Calculated properties

(10-10) facet of β-Si3N4, bare before replacement of 2 N by 3 O at 0.8 nm⁻², recoil ejection of O from the surface, outermost O atom with 2 O-Si bonds to the surface, 9.445 eV recoil along the outward surface normal, 1.32 nm² cell, 0 K, single trajectory; r²SCAN molecular dynamics; max. O restoring force 6.92 eV/Å; upward displacement of the O atom at maximum force 0.62 Å; polar emission angle as the O comes clear of the surface 11 °; lateral translational energy of O upon detachment from the surface 0.01 eV; Ek(slab) when the O gets clear of the surface 0.65 eV; largest slab-atom displacement at the moment the ejected O comes clear 1.12 Å
clean m-ZrO2(-111), recoil ejection of O from the surface, cell 1.33 nm², 0 K, highest O in the slab (2 O-Zr bonds to the surface) recoiling with 16.78 eV at 50° from the outward normal, azimuth random and open, single trajectory; r²SCAN molecular dynamics; max. O restoring force 4.88 eV/Å; upward displacement of the O atom at maximum force 1.15 Å; polar emission angle as the O comes clear of the surface 67 °; lateral translational energy of O upon detachment from the surface 5.42 eV; Ek(slab) when the O gets clear of the surface 0.76 eV; largest slab-atom displacement at the moment the ejected O comes clear 0.36 Å